{"compound": "the reaction Al(C2H5)(acac)* → Al(C2H5)* + acac* on Al/Ru-terminated RuAl(110)", "system": "acac: acetylacetonate", "method": "harmonic transition-state theory on optB88-vdW//rev-vdW-DF2", "remark": "the same calculation in rev-vdW-DF2 missed its lab check on barriers; DFT didn't follow the whole path", "log10 k_fwd (s⁻¹) at 200 °C": 4.8, "log10 k_fwd (s⁻¹) at 300 °C": 6.5, "log10 k_fwd (s⁻¹) at 400 °C": 7.6, "log10 of the reverse rate constant in s⁻¹ at 300 °C, per site at unit coverages": 11.1}
{"compound": "an extra Co atom in amorphous HfSiO4", "system": "charge 0, mean over cells", "method": "r2SCAN meta-GGA", "remark": "a learned potential made the glass; charge or spin leaves the guest in some cells; an electronic state is unsure", "Q_Bader(Co) at the saddle point of the migration path [e]": 0.67, "elastic strain energy of the glass network at the migration transition state [eV]": 1.38}
{"compound": "HfO₂", "space_group": "#14", "system": "(1̄11) cleavage with H occupying interstitial sites on the fracture plane, baddeleyite (monoclinic), a < b < c, β = 100°, 4.57 H/nm² (2 per primitive surface cell), charge-neutral cell, cleaved between planes 0.67 Å apart, O-terminated on both faces", "method": "r2SCAN meta-GGA", "remark": "not checked against measurements", "change in work of separation per H solute atom vs. the undoped crystal, without surface relaxation [eV]": -0.45, "maximum traction under rigid separation [GPa]": 25.5, "relative change in cohesive strength (peak traction) vs. the pure crystal [%]": -10.7}
{"compound": "rhombohedral (R3m) InGaZnO₄ in which 4% of the In is replaced by Hf ([Hf] = 4.9×10²⁰ cm⁻³)", "system": "Ga and Zn in separate layers, periodic neutral dopants, undoped r2SCAN lattice, site symmetry 3m, no SOC", "method": "LAK on r²SCAN geometries", "remark": "not checked against measurements; another form is close in energy, and other methods may prefer it", "Fermi energy measured from the bottom of the conduction band [eV]": 0.750}
{"compound": "pristine (111) facet of Au", "system": "ordered monolayer of the amine C4H11N (R-NH2 → RNH2*, R = butyl), 3.92 molecules/nm², 2 per cell", "method": "optB88-vdW on rev-vdW-DF2 geometries", "remark": "not checked against measurements; noisy by about 0.05 eV; without the herringbone reconstruction", "φ (uncoated substrate) [eV]": 5.51}
{"compound": "AsGa", "system": "substitutional O impurity at the As site neighboring a substitutional Be impurity at the Ga site (O(As)–Be(Ga)), charge -1, spin 1/2, about Cs symmetry, nucleus: As with 4 Ga at 2.46 Å, 6.21 Å from the atom with the most spin, mean of 2 alike", "method": "r²SCAN on HSE06 geometries", "remark": "this charge is never the stable one", "spin density integrated over the atom's Voronoi cell [electrons]": 0.018}
{"compound": "pristine palladium (111) substrate", "system": "C atom (in C3H9Si; bonded to 3 H and Si; one of 3 alike) of reacted SiHMe3 (split into C3H9Si (on Pd) and H (on Pd)), θ = 0.95 nm⁻²", "method": "r²SCAN+rVV10", "remark": "other products may be lower", "shortest C–H bond length [Å]": 1.09, "longest C–H bond length [Å]": 1.10, "C–Si bond length [Å]": 1.88, "vertical distance above the highest heavy atom of the adsorbate-free surface [Å]": 3.0}
{"compound": "near-interface Ga dangling bond with three As back-bonds at HfO₂/GaAs(110)", "system": "1.0 Å into the GaAs from interface 2, the lower (110) face of GaAs against HfO2, total charge 0, reaction: Ga• + HCl → Ga-Cl + H", "method": "RPBE", "remark": "one path at one site in one model; the released atom ends up bonded, not free; not checked against measurements", "activation energy of the forward reaction [eV]": 0.18, "reverse barrier [eV]": 1.02, "EFS − EIS [eV]": -0.84}
{"compound": "β-Si₃N₄(0001) (NH₂: 6.0 nm⁻², NH: 6.0 nm⁻²)", "system": "band of the wag of NH2 bonded to Hf and Si (the 3rd highest in wavenumber of 3 such; one mode per cell) at the reacting site after the step N-H* + HfCl4 → N-HfCl3* + HCl, A_cell = 1.5 nm²", "method": "rev-vdW-DF2", "remark": "such values missed their lab check in r2SCAN+rVV10; the product may have lower forms; less sure, as it couples to atoms that were held", "harmonic frequency [cm⁻¹]": 723}
{"compound": "the gas-phase ligand exchange Ga(CH3)3 + BBr3 → Ga(CH3)2Br + BBr2CH3", "method": "ωB97X-D3(BJ)", "Ga-Br distance (new bond, first product) [Å]": 2.31, "BO_Mayer(Ga–Br) of the new bond in product 1": 1.02, "Hirshfeld charge of Ga in the first product [e]": 0.50, "newly formed B–C bond distance in product 2 [Å]": 1.55, "Mayer bond order of the new B-C bond in the second product": 1.23, "q(B) (Hirshfeld, second product) [e]": 0.14}
{"compound": "amorphous multicomponent oxide with In, Ga and Zn cations in a mole ratio of 1:2:1", "system": "O atom (bonded to 1 In and 2 Ga; to 3 Ga without the defect; 3.32 Å from the defect) at an O vacancy (charge 0; the missing O was bonded to 1 In and 2 Ga; nearest metals Ga at 1.4 Å, Ga at 1.5 Å, In at 3.3 Å, In at 3.4 Å and Ga at 3.5 Å)", "method": "r2SCAN meta-GGA", "remark": "such values missed their lab check; a learned potential made the glass; includes a lasting rearrangement of the glass", "¹⁷O quadrupole coupling C_Q (eQV_zz/h) [MHz]": 3.32, "quadrupole asymmetry parameter η": 0.53}
{"compound": "cubic In₂O₃", "system": "substitutional Ca impurity at the In site (Ca(In)), Wyckoff 24d, CN = 6 (O), d_avg = 2.19 Å", "method": "DD-RSH-CAM", "remark": "the host's gap may be too wide; this method missed its lab check", "charge-state transition level (+/−) referenced to the VBM [eV]": 1.82, "charge-state transition level (+/−) under the CBM [eV]": 1.85}
{"compound": "rutile TiO2 with 2 Sc for Ti and 1 W for Ti in 16 formula units", "system": "lowest arrangement found, stress-free, space group Cm, the ideal rutile cell's axes a ≤ b", "method": "PBEsol on r²SCAN+rVV10 geometries", "remark": "this method missed its lab check; the rutile cell can't hold a distortion that may lower it", "a-axis high-frequency permittivity ε∞": 6.88, "relative permittivity at optical frequencies for E ∥ b": 6.88, "high-frequency relative permittivity parallel to the c axis": 8.10}
{"compound": "P-doped Σ13 (431)[1̄11] symmetric tilt grain boundary in fcc Cu", "system": "A = 0.98 nm² per solute", "method": "r2SCAN meta-GGA", "remark": "this method missed its lab check", "solute binding energy at the most stable site relative to a substitutional site in bulk Cu, negative if bound [eV]": -0.87}
{"compound": "In3AlAs4", "space_group": "P-43m", "system": "Ag on Al's site, an ordered alloy", "method": "HSE06 hybrid DFT", "nearest-neighbor Ag-As distance (charge state 0) [Å]": 2.53, "off-center displacement of Ag (charge state 0) [Å]": 0.08, "nearest-neighbor Ag-As distance (charge state -1) [Å]": 2.55, "off-center displacement of Ag (charge state -1) [Å]": 0.01, "nearest-neighbor Ag-As distance (charge state -2) [Å]": 2.55, "off-center displacement of Ag (charge state -2) [Å]": 0.01}
{"compound": "amorphous In-Zn oxide (In:Zn = 1:2)", "system": "In atom (bonded to 5 O; to 4 O without the defect; 2.99 Å from the defect) at an O vacancy with one H 3.9 Å away (charge -1; as H on metal; the missing O was bonded to 1 In and 3 Zn; the metals nearest to the vacant site are In at 1.7 Å, Zn at 1.8 Å, In at 2.4 Å, In at 2.5 Å and Zn at 3.2 Å)", "method": "r2SCAN meta-GGA", "remark": "not checked against measurements; a learned potential made the glass; it may ionize in a larger cell; metals trap two of the electrons, and in HSE06 such forms are almost never as stable as charge +1; includes a lasting rearrangement of the glass; without the cell's charged background, about 0.2 eV higher per unit of positive charge; with the core hole its sign may differ", "In 1s XPS binding energy shift (initial-state approximation) referenced to the mean of all In sites in the defect-free film [eV]": -0.23, "change in the atom's initial-state In 1s binding energy on introducing the defect [eV]": -0.38}
{"compound": "pristine Ir(111) slab", "system": "loss peak (mostly the Si-H stretch of SiH2 bonded to three Ir; the higher in wavenumber of 2 such) in the infrared difference spectrum (after less before, reacting groups only, field normal to the surface, 20 cm-1 line width) of the step SiH3* → SiH2* + H* (earlier: SiH4 dissociates at its bond to H), A_cell = 1.0 nm²", "method": "r²SCAN+rVV10", "remark": "not checked against measurements; one H had left the Si atom beforehand, which the equation doesn't show; the product may have lower forms", "magnitude of the negative IR difference peak per cell, as the intensity of one line of equal height [km/mol]": 26}
{"compound": "Al₃Cu₂", "space_group": "#164", "system": "rearranged defect that replaces one Cu with Cl", "method": "DFT (PBEsol)", "remark": "not checked against measurements", "formation energy relative to that of off-center Cl on Cu's site [eV]": -0.09}
{"compound": "Ga vacancy near the interface of SiO₂ on the polar faces of GaN", "system": "d = 6.0 Å into GaN from interface 1, the (0001) (Ga-polar) face of GaN against SiO₂, 4-fold N coordination, Fermi level at the GaN valence-band maximum, vs. α-Ga", "method": "HISS", "remark": "one site in one model; not converged with the cell's size; an unsure charge correction; a hybrid's energy for a metal is a doubtful reference; not checked against measurements", "E_form(q = -2) [eV]": 11.94, "E_form(q = -3) [eV]": 14.56}
{"compound": "interstitially incorporated C close to where the SiO₂ film meets the 4H-SiC(11̄00) substrate", "system": "depth 6.2 Å on the 4H-SiC side of interface 2, 1-C/2-Si bonded at q = +2, 4-fold Si bonded at q = -2", "method": "TASK", "remark": "one site in one model; shallow levels aren't counted; the defect moves or rebonds away from this site; its depth differs with its charge", "favored charge state with the Fermi energy at the 4H-SiC VBM [e]": 2, "stable charge state for EF at the 4H-SiC conduction band minimum [e]": -2}
{"compound": "amorphous Ga-Zn-O with Ga:Zn = 1:1", "system": "O atom (of a hydroxyl; neighbours Zn at 1.99 Å (which has 4 O), Zn at 2.01 Å (4 O), Zn at 2.04 Å (4 O); H at 1.028 Å; 1.03 Å from the defect) at interstitial H (charge -1; as a hydroxyl; nearest metals Zn at 2.2 Å, Zn at 2.3 Å, Zn at 2.4 Å, Zn at 2.5 Å and Zn at 2.8 Å)", "method": "HSE06 ΔSCF on r²SCAN geometries", "remark": "a learned potential made the glass; metals trap two of the electrons; includes a lasting rearrangement of the glass; without the cell's charged background, about 0.2 eV higher per unit of positive charge", "O 1s BE shift vs. mean O BE of the defect-free film [eV]": 1.25}
{"compound": "HfO₂-on-SiO₂ dielectric stack on the (001) surface of silicon", "system": "Hf atom (bonded to 5 O at 1.98 to 2.25 Å; 2.0 Å from the defect's centre; 2.7 Å into the amorphous HfO2 from the SiO2/HfO2 interface nearest the channel's upper face) at an O vacancy (charge 0; 3.5 Å into the amorphous HfO2 from the SiO2/HfO2 interface nearest the channel's upper face) in a stack", "method": "HSE06 ΔSCF", "remark": "atoms' shifts narrowly missed their lab check; one small model of the interface; without the defect, a final state kept from drawing electrons into an empty level; a final state kept from drawing electrons into an empty level; the frozen core made Hf's shifts 21% too large in test molecules", "Hf 4f CLS vs. the same atom with the defect absent [eV]": -0.74}
{"compound": "clean Si(100) (p(2×2), buckled dimers)", "system": "one impact of a neutral 25 eV Kr atom, at normal incidence, lateral offsets 1.79 Å from Si at the top and 0.84 Å from Si 1.4 Å down from the top, surface at 0 K, at F_max on the projectile", "method": "r2SCAN meta-GGA", "remark": "not checked against measurements; one trajectory, not a mean", "potential energy with respect to the substrate at rest and the projectile at infinite separation [eV]": 7.63}
{"compound": "NH₃-based thermal ALD of ruthenium from [Ru(η⁵-2,4-Me2C5H5)2] on Ru(101̄1)", "system": "doses: 10 Pa for 2 s then 100 Pa for 10 s, with 5 s purges, dmpd: 2,4-dimethylpentadienyl", "method": "a mean-field microkinetic model on r²SCAN+rVV10//rev-vdW-DF2 (worse than guessing on published processes)", "remark": "this model missed its lab check; the model has no sink for the precursor's carbon, so any that stays limits growth; no growth of Ru, with solid C favoured; that may be false, as this functional puts deposition too far uphill", "net Ru deposition per ALD cycle at 100 °C [atoms/nm²]": 0.00, "net Ru deposition per ALD cycle at 200 °C [atoms/nm²]": 0.00}